DFT (r2SCAN) predicts that KLaO₂ (R3̄m, #166) has a ΔEf of -2.9 eV per atom.
rev-vdW-DF2 gives (NO2)H3F4 (R3) a ΔEf of -1.2 eV per atom.
r2SCAN+rVV10 predicts that Li₅CuAs₂ (P6̄m2, #187) has a ΔEf of -0.7 eV per atom.
DFT (r2SCAN) gives SrCaIBr₃ (P2₁, #4) a ΔEf of -2.2 eV per atom.
DFT (r2SCAN) gives WFeSi (F4̄3m, #216) a ΔEf of -0.2 eV per atom.
r2SCAN+rVV10 predicts that TlBiF₄ (Immm, #71) has a ΔEf of -2.4 eV per atom.
DFT (r2SCAN) predicts that Li2TlYO4 (I-4m2) has a ΔEf of -2.2 eV per atom.
DFT (r2SCAN) gives CsCu₂Se₂ (Pmm2, #25) a ΔEf of -0.5 eV per atom.